crystal, space group, system, method, result
IrCo3Ni2, P3m1, "(11-20) surface, 3.8 Å film", PBEsol+SOC, density of states N(E) averaged over approximately EF ± 0.2 eV 1.546 states/eV per atom; maximum local spin moment 1.917 Bohr magnetons; magnitude of the largest atomic orbital magnetic moment 0.099 Bohr magnetons
Al1 Mo2 Ti1, "F-43m, cubic", "substitutional gallium impurity at the aluminum site, 1 out of 16", HSE06, substitutional energy 0.09 eV